crystal	symmetry	method	average electron effective mass [m_e]
Li5PTe	P4/mmm	SCAN	0.41